DFT results

formula & case & method & remark & result \\
\hline
amorphous In-Zn mixed oxide with a molar In-to-Zn ratio of 2:1 & Zn atom (bonded to 5 O; 3.44 Å from the defect) at an O vacancy with one H 3.8 Å away (charge -1; as H on metal; the missing O was bonded to 3 In and 1 Zn; the metals nearest to the vacant site are Zn at 1.8 Å, In at 1.8 Å, In at 2.2 Å, Zn at 2.9 Å and In at 3.2 Å) & LAK on r2SCAN geometries & such values missed their lab check; a learned potential made the glass; it may ionize in a larger cell; metals trap two of the electrons, and in HSE06 such forms are almost never as stable as charge +1 & nuclear quadrupole coupling constant C_Q of ⁶⁷Zn 14.7 MHz \\
amorphous In-Zn oxide (In:Zn = 1:5) & Zn atom (bonded to 4 O; 3.60 Å from the defect) at an O vacancy (charge 0; the missing O was bonded to 1 In and 3 Zn; nearest metals Zn at 1.6 Å, Zn at 2.1 Å, Zn at 2.3 Å, In at 2.6 Å and Zn at 3.3 Å) & HSE06 on r2SCAN geometries & such values missed their lab check; a learned potential made the glass & nuclear quadrupole coupling constant C_Q of ⁶⁷Zn 18.4 MHz \\
amorphous Ga-Zn mixed oxide with a molar Ga-to-Zn ratio of 1:5 & Zn atom (bonded to 4 O at 1.94 to 2.08 Å), defect-free, quenched sample 4 & LAK on r2SCAN geometries & such values missed their lab check; a learned potential made the glass & nuclear quadrupole coupling constant C_Q of ⁶⁷Zn 22.7 MHz \\
amorphous In-Zn mixed oxide with a molar In-to-Zn ratio of 1:3 & Zn atom (bonded to 4 O; 2.95 Å from the defect) at an O vacancy (charge +2; the missing O was bonded to 1 In and 4 Zn; nearest metals Zn at 2.0 Å, Zn at 2.1 Å, Zn at 2.3 Å, In at 2.4 Å and Zn at 3.0 Å) & r²SCAN & such values missed their lab check; a learned potential made the glass; includes a lasting rearrangement of the glass & nuclear quadrupole coupling constant C_Q of ⁶⁷Zn 23.3 MHz; EFG tensor asymmetry 0.82 \\
amorphous oxide with a metal composition of In:Ga:Zn = 1:3:6 & Zn atom (bonded to 4 O; 3.48 Å from the defect) at an O vacancy (charge +2; the missing O was bonded to 1 In, 1 Ga and 2 Zn; nearest metals Ga at 2.2 Å, Zn at 2.2 Å, Zn at 2.3 Å, In at 2.5 Å and Zn at 2.9 Å) & r²SCAN & such values missed their lab check; a learned potential made the glass & nuclear quadrupole coupling constant C_Q of ⁶⁷Zn 24.5 MHz; EFG tensor asymmetry 0.87 \\
amorphous Ga-Zn mixed oxide with a molar Ga-to-Zn ratio of 1:2 & Zn atom (bonded to 4 O at 1.91 to 2.02 Å), defect-free, quenched sample 6 & r2SCAN with semicore states & such values missed their lab check; a learned potential made the glass & nuclear quadrupole coupling constant C_Q of ⁶⁷Zn 15.7 MHz \\
amorphous In-Zn mixed oxide with a molar In-to-Zn ratio of 1:2 & Zn atom (bonded to 4 O; 2.69 Å from the defect) at an O vacancy with one H 2.5 Å away (charge -1; as H on metal; the missing O was bonded to 1 In and 3 Zn; the metals nearest to the vacant site are In at 1.6 Å, Zn at 1.8 Å, Zn at 1.8 Å, Zn at 2.1 Å and In at 3.4 Å) & LAK on r2SCAN geometries & such values missed their lab check; a learned potential made the glass; it may ionize in a larger cell; metals trap two of the electrons, and in HSE06 such forms are almost never as stable as charge +1 & nuclear quadrupole coupling constant C_Q of ⁶⁷Zn -13.6 MHz \\
amorphous oxide with a metal composition of In:Ga:Zn = 2:1:3 & Zn atom (bonded to 4 O at 1.93 to 2.01 Å), defect-free, quenched sample 6 & r2SCAN with semicore states & such values missed their lab check; a learned potential made the glass & nuclear quadrupole coupling constant C_Q of ⁶⁷Zn 17.0 MHz \\
amorphous In-Zn mixed oxide with a molar In-to-Zn ratio of 1:1 & Zn atom (bonded to 4 O at 1.93 to 2.08 Å), defect-free, quenched sample 5 & LAK on r2SCAN geometries & such values missed their lab check; a learned potential made the glass & nuclear quadrupole coupling constant C_Q of ⁶⁷Zn -17.5 MHz \\
a-InGaZnO4 cooled at a rate of 3 × 10¹² K/s & Zn atom (bonded to 4 O and 1 H; to 4 O without the defect; 1.91 Å from the defect) at an O vacancy holding one H (charge -1; as H on metal; the missing O was bonded to 1 In, 1 Ga and 2 Zn; nearest metals Zn at 1.3 Å, Ga at 1.9 Å, Zn at 1.9 Å, In at 2.6 Å and Ga at 3.2 Å) & HSE06 on r2SCAN geometries & such values missed their lab check; a learned potential made the glass; it may ionize in a larger cell; metals trap two of the electrons, and in HSE06 such forms are almost never as stable as charge +1 & nuclear quadrupole coupling constant C_Q of ⁶⁷Zn 20.4 MHz \\
amorphous Ga-Zn mixed oxide with a molar Ga-to-Zn ratio of 2:1 & Zn atom (bonded to 4 O; 3.81 Å from the defect) (the higher in coupling of 2 such) at an O vacancy (charge 0; the missing O was bonded to 2 Ga and 1 Zn; nearest metals Ga at 1.4 Å, Ga at 1.7 Å, Zn at 2.1 Å, Ga at 3.5 Å and Ga at 3.8 Å) & LAK on r2SCAN geometries & such values missed their lab check; a learned potential made the glass & nuclear quadrupole coupling constant C_Q of ⁶⁷Zn 47.5 MHz \\
amorphous In-Ga-Zn oxide (In:Ga:Zn = 1:1:4) & Zn atom (bonded to 4 O; 2.87 Å from the defect) at interstitial H (charge -1; as a hydroxyl; nearest metals Zn at 2.3 Å, Zn at 2.5 Å, Zn at 2.5 Å, Zn at 2.6 Å and Zn at 2.9 Å) & HSE06 on r2SCAN geometries & such values missed their lab check; a learned potential made the glass; metals trap two of the electrons, and in HSE06 such forms are almost never as stable as charge +1; includes a lasting rearrangement of the glass & nuclear quadrupole coupling constant C_Q of ⁶⁷Zn 18.6 MHz \\
amorphous Ga-Zn mixed oxide with a molar Ga-to-Zn ratio of 1:1 & Zn atom (bonded to 4 O at 1.90 to 2.01 Å), defect-free, quenched sample 3 & r2SCAN with semicore states & such values missed their lab check; a learned potential made the glass & nuclear quadrupole coupling constant C_Q of ⁶⁷Zn 19.5 MHz \\
amorphous oxide with a metal composition of In:Ga:Zn = 3:1:1 & Zn atom (bonded to 6 O; 3.62 Å from the defect) at an O vacancy (charge 0; the missing O was bonded to 2 In and 2 Zn; nearest metals Zn at 1.4 Å, Zn at 1.5 Å, In at 2.4 Å, In at 2.6 Å and Zn at 3.6 Å) & r²SCAN & such values missed their lab check; a learned potential made the glass; the sign means little, as η is near 1 & nuclear quadrupole coupling constant C_Q of ⁶⁷Zn 16.3 MHz; EFG tensor asymmetry 0.93 \\
amorphous oxide with a metal composition of In:Ga:Zn = 5:1:6 & Zn atom (bonded to 4 O at 1.91 to 2.13 Å), defect-free, quenched sample 7 & LAK on r2SCAN geometries & such values missed their lab check; a learned potential made the glass & nuclear quadrupole coupling constant C_Q of ⁶⁷Zn 19.4 MHz \\
amorphous oxide with a metal composition of In:Ga:Zn = 3:2:1 & Zn atom (bonded to 5 O at 1.93 to 2.37 Å), defect-free, quenched sample 6 & r2SCAN with semicore states & such values missed their lab check; a learned potential made the glass & nuclear quadrupole coupling constant C_Q of ⁶⁷Zn 32.3 MHz \\
amorphous In-Ga-Zn oxide (In:Ga:Zn = 1:1:2) & Zn atom (bonded to 4 O; to 5 O without the defect; 2.65 Å from the defect) at an O vacancy holding one H (charge -1; as H on metal; the missing O was bonded to 2 In and 2 Zn; nearest metals Zn at 1.9 Å, In at 2.1 Å, Zn at 2.7 Å, In at 3.0 Å and Ga at 3.2 Å) & HSE06 on r2SCAN geometries & such values missed their lab check; a learned potential made the glass; metals trap two of the electrons, and in HSE06 such forms are almost never as stable as charge +1 & nuclear quadrupole coupling constant C_Q of ⁶⁷Zn 19.4 MHz \\